DFT results

Formula; System; Functional; Remark; Result
oxygen vacancy in amorphous indium–zinc oxide (In:Zn atomic ratio 5:1); 174-atom model no. 2, E_F = E_CBM, chemical potential from ½O2; HISS; "a learned potential made the glass; not checked against measurements"; ΔE_f of the most stable configuration among the sites, q = +2 2.01 eV
H interstitial in amorphous In-Al-Zn-O (In:Al:Zn = 3:1:2); 154-atom model no. 6, E_F = E_CBM, chemical potential from ½H2; HISS; "a learned potential made the glass; not checked against measurements; includes a lasting rearrangement of the glass"; formation energy of a hydroxyl with two nearby trapped electrons at the most stable site in charge state -1 -0.34 eV
oxygen vacancy in amorphous indium–zinc oxide (In:Zn atomic ratio 1:2); 156-atom model no. 5, E_F = E_CBM, chemical potential from ½O2; DD-PBE0; "a learned potential made the glass; not checked against measurements"; ΔE_f of the most stable configuration among the sites, q = +2 2.13 eV
O-vacancy defect in a-In-Ga-Zn-O of metal composition In:Ga:Zn = 4:1:1 (atomic); 174-atom model no. 2, E_F = E_CBM, chemical potential from ½O2; HISS; "a learned potential made the glass; not checked against measurements; corrected for the glass's own relaxation"; ΔE_f of the most stable configuration among the sites, q = +2 2.64 eV
interstitial H in amorphous In-Ga-Zn oxide (In:Ga:Zn = 2:2:1); 168-atom sample no. 2, Fermi level at the conduction band minimum, against ½H2; HSE; "a learned potential made the glass; not checked against measurements; includes a lasting rearrangement of the glass"; formation energy of a hydroxyl with two nearby trapped electrons at the most stable site in charge state -1 -0.10 eV
a-In-Sn-O (In:Sn = 9:1) containing an H_i defect; 153-atom model no. 4, E_F = E_CBM, chemical potential from ½H2; HSE06 (relaxed in HSE06); "a learned potential made the glass; not checked against measurements; includes a lasting rearrangement of the glass"; formation energy of a hydroxyl with two nearby trapped electrons at the most stable site in charge state -1 0.87 eV
O-vacancy defect in a-In-Ga-Zn-O of metal composition In:Ga:Zn = 5:1:3 (atomic); 168-atom model no. 2, E_F = E_CBM, chemical potential from ½O2; HSE; "a learned potential made the glass; not checked against measurements"; ΔE_f of the most stable configuration among the sites, q = +2 1.14 eV
V_O in low-density a-InGaZnO4 (4.75 g/cm³); 168-atom model no. 1, E_F = E_CBM, chemical potential from ½O2; HISS; "a learned potential made the glass; not checked against measurements; corrected for the glass's own relaxation"; ΔE_f of the most stable configuration among the sites, q = +2 3.86 eV
a-In-Mg-O (In:Mg = 5:1) containing an H_i defect; 145-atom model no. 2, E_F = E_CBM, chemical potential from ½H2; HSE06 (relaxed in HSE06); "a learned potential made the glass; not checked against measurements; includes a lasting rearrangement of the glass"; formation energy of a hydroxyl with two nearby trapped electrons at the most stable site in charge state -1 0.01 eV
H interstitial in amorphous In-Hf-Zn-O (In:Hf:Zn = 3:1:2); 145-atom model no. 5, E_F = E_CBM, chemical potential from ½H2; DD-PBE0; "a learned potential made the glass; not checked against measurements; includes a lasting rearrangement of the glass"; formation energy of a hydroxyl with two nearby trapped electrons at the most stable site in charge state -1 -0.67 eV
an O vacancy in amorphous In-Ga-Zn oxide (In:Ga:Zn = 10:1:1); 177-atom sample no. 5, Fermi level at the conduction band minimum, against ½O2; HSE06 (relaxed in HSE06); "a learned potential made the glass; not checked against measurements"; ΔE_f of the most stable configuration among the sites, q = +2 1.13 eV